First-principles data

When copper on the silicon site in ZnSiO3 ilmenite (1 in every 8 substituted) is calculated with r²SCAN+D3(BJ)-ATM, the net spin magnetic moment per cell is 1 Bohr magnetons and the maximum local spin moment is 0.596 Bohr magnetons.

When a neutral magnesium vacancy defect (8-fold site) in intermetallic Mg6IrBi2 (P31m, trigonal) (27 atoms per supercell, pure elements as reference) is calculated with r2SCAN (remark: doubtful: it includes the strain energy of another functional's geometry), the formation energy E_f is 1.25 eV.

When a neutral silicon vacancy defect (site 1 of 8) in zirconium titanium nickel silicide Zr2Ti5NiSi8 (Pm, monoclinic) (supercell of 32 atoms) is calculated with HISS, the N(E) within ~0.4 eV of E_F is 0.376 states/eV per atom.

We ran HSE06 on Si35C33O2 (P3, trigonal) (dopants far apart) (remark: doubtful) and found that its theoretical energy gap between occupied and unoccupied states is 0.000 eV.

When a thin film exposing the (101) face of intermetallic V5W4Ru (around 9 Å thick, {510} surface in the parent cubic setting) is calculated with HSE06, the theoretical E_gap is 0.00 eV.

We ran r2SCAN on Ru substituting for Zr in La2Zr2O7 (Fd-3m) (1 in 8) and found that its net spin magnetic moment per cell is 2 Bohr magnetons and its maximum local spin moment is 1.382 Bohr magnetons.

When a thin film exposing the (100) face of intermetallic TiMn2Ga3 (t_film ≈ 8 Å, surface ∥ parent {110}_tet, Al replacing the outermost Ga) is calculated with r2SCAN (remark: doubtful), the magnetic moment per atom is 0.93 Bohr magnetons per atom.

When the titanium tin selenide TiSnSe4 (P2/c, monoclinic) is calculated with MACE-MPA-0+D3(BJ) (machine-learned potential), the G_H is 17.41 GPa, the polycrystalline Young's modulus (Hill) is 44.21 GPa and the VRH Poisson's ratio is 0.269.

When manganese on the tungsten site in scheelite-type CaWO4 (doped with 12.5% manganese) is calculated with r²SCAN+rVV10 (remark: doubtful), the theoretical widest band gap in the vicinity of the Fermi level is 1.179 eV.

When a (010) slab of Cd4HgS3Se2 (R3m, rhombohedral) (6.3 Å thick layer) is calculated with HSE06, the valence band maximum below the vacuum level is 6.28 eV.

When the (010) surface of Ti3MoCo2Si3 (Amm2) (10.7 Å film) is calculated with PBEsol, the theoretical E_gap is 0.00 eV.

When intermetallic Nb8Ir (I4/mmm, tetragonal) is calculated with PET-OMAD-S (machine-learned potential), the G_H is 47.38 GPa, the polycrystalline Young's modulus (Hill) is 130.1 GPa, the stiffness matrix element C11 is 257.9 GPa, the stiffness matrix element C12 is 123.0 GPa, the stiffness matrix element C13 is 134.6 GPa and the stiffness matrix element C33 is 238.4 GPa.

We ran PBEsol on a (101) slab of intermetallic Sc3Co2Zn (P4/mmm, tetragonal) (8.9 Å thick layer) and found that its nearest-neighbor distance averaged over all atoms is 2.580 Å, its slab thickness d between the centres of the outermost atoms is 7.503 Å and its shortest interatomic distance is 2.403 Å.

When a (100) slab of intermetallic Ta3WMo2 (Cmmm, orthorhombic) (6.9 Å thick layer) is calculated with EAM (force field), the γ_surf is 2.19 J/m^2.

When a neutral Ag-on-Cr antisite in Cr4AgZnS8 (I-4m2) (28-atom cell) is calculated with PBEsol+DMFT, the largest persistent d-electron local moment in the paramagnet is 3.043 Bohr magnetons and the largest instantaneous d-shell magnetic moment is 3.277 Bohr magnetons.

When a (11-20) slab of tantalum iron boride TaFeB4 (P6/mmm, hexagonal) (7.7 Å thick layer) is calculated with r2SCAN (remark: doubtful: the cells may be in different spin or electronic states, so their differences needn't come from the stated change), the γ_surf is 2.43 J/m^2.